{"formula": "Cs2MgI2Cl4", "sg": "P4/mmm, no. 123", "xc": "hybrid DFT (HSE06)", "computed least direct gap [eV]": 3.05}
{"formula": "BaCoMnOSe2", "sg": "P21/m, no. 11", "xc": "hybrid DFT (HSE06)", "computed least direct gap [eV]": 3.34}
{"formula": "ordered K0.5Li0.5ZnP", "sg": "P-3m1, no. 164", "xc": "hybrid DFT (HSE06)", "computed least direct gap [eV]": 2.24}
{"formula": "TaI4Br", "sg": "P4/n, no. 85", "xc": "hybrid DFT (HSE06)", "computed least direct gap [eV]": 2.12}